{"formula": "Pt5Cu2", "sg": "No. 15", "xc": "r²SCAN", "plasma energy ħω_p [eV]": 3.33, "rms Fermi velocity ⟨v_F²⟩^(1/2) [×10⁵ m/s]": 2.69, "ρλ [×10⁻¹⁶ Ω m²]": 13.8, "lowest plasma frequency ωp [eV]": 2.87, "Drude plasma energy (maximum over directions) [eV]": 4.04, "product of bulk resistivity and mean free path (ρ0λ) along the optimal axis [×10⁻¹⁶ Ω m²]": 10.4}
{"formula": "LaCuF6", "sg": "R-3m", "xc": "r2SCAN shifted to the HSE06 gap", "threshold energy for direct absorption of 1 per micrometer [eV]": 4.01, "calculated offset of the absorption onset above the band gap [eV]": 0.06, "threshold energy for direct absorption of 10 per micrometer [eV]": 4.04, "absorption coefficient at 589 nm from direct transitions [per μm]": 0.00, "ideal solar cell efficiency η (thickness L = 0.5 μm, direct absorption) [%]": 0.0}
{"formula": "RbLiRuO4", "sg": "No. 173", "xc": "r²SCAN", "hull distance [meV per atom]": 54, "cohesive energy per atom [eV per atom]": 4.35, "density [g/cm3]": 3.48}
{"formula": "Ba3Au8Sn3", "sg": "No. 12", "xc": "r²SCAN", "g(EF) [per eV per atom]": 0.41}
{"formula": "TaNbS4", "sg": "No. 187", "xc": "r2SCAN+rVV10", "Ta 5d orbital occupancy per atom": 3.8, "Nb 4d orbital occupancy per atom": 4.0, "S 3p orbital occupancy per atom": 4.4, "band center ε_3p − EF of occupied S states [eV]": -3.25}
{"formula": "La2NiC4", "sg": "No. 72", "xc": "r²SCAN", "plasma energy ħω_p [eV]": 2.56, "rms Fermi velocity ⟨v_F²⟩^(1/2) [×10⁵ m/s]": 3.91, "ρλ [×10⁻¹⁶ Ω m²]": 30.6, "lowest plasma frequency ωp [eV]": 2.05, "Drude plasma energy (maximum over directions) [eV]": 3.08, "product of bulk resistivity and mean free path (ρ0λ) along the optimal axis [×10⁻¹⁶ Ω m²]": 22.7}
{"formula": "LaCu2Ga2", "sg": "No. 129", "xc": "r²SCAN", "g(EF) [per eV per atom]": 0.58}
{"formula": "SbP2O7", "sg": "Pna21", "xc": "r²SCAN", "Sb 5s orbital occupancy per atom": 1.2, "mean energy of the filled antimony 5s states measured from the valence band edge [eV]": -7.03, "Sb 5p orbital occupancy per atom": 1.2, "mean energy of the filled antimony 5p states measured from the valence band edge [eV]": -6.35, "P 3p orbital occupancy per atom": 1.1, "mean energy of the filled phosphorus 3p states measured from the valence band edge [eV]": -6.38}
{"formula": "La6SbAs3Se2", "sg": "No. 12", "xc": "r2SCAN+rVV10", "nearest-neighbour La–As distance [angstrom]": 3.03, "nearest-neighbour La–Se distance [angstrom]": 3.13, "nearest-neighbour La–Sb distance [angstrom]": 3.18}
{"formula": "Ac2NSBr", "sg": "No. 12", "xc": "r2SCAN+rVV10", "conduction-band density-of-states effective mass [m_0]": 0.53, "effective density of states for electrons at T = 300 K [cm⁻³]": 9.6e+18, "energy distance from the lowest conduction band to the next [eV]": 1.06, "hole mass [m_0]": 2.1, "valence band DOS mass [m_0]": 5.2, "effective DOS Nv (T = 300 K) [cm⁻³]": 3e+20}
{"formula": "HfZr2Ni2", "sg": "No. 127", "xc": "r²SCAN", "Hf 5d orbital occupancy per atom": 3.0, "band center ε_5d − EF of occupied Hf states [eV]": -1.76, "Zr 4d orbital occupancy per atom": 3.2, "band center ε_4d − EF of occupied Zr states [eV]": -2.14, "Ni 3d orbital occupancy per atom": 8.8, "band center ε_3d − EF of occupied Ni states [eV]": -2.34}
{"formula": "Ti3Ni", "sg": "No. 63", "xc": "r²SCAN", "interband part of Im ε(ω) at a photon energy of 3 eV": 20, "interband part of Im ε(ω) at a photon energy of 5 eV": 8.4}